Calculated properties

InSiTe3 (P-31m), carriers: electrons by a thermal average over PBEsol's bands (fitted to HSE06's, with spin-orbit coupling) → electron conductivity effective mass (HSE06) 0.382 m_0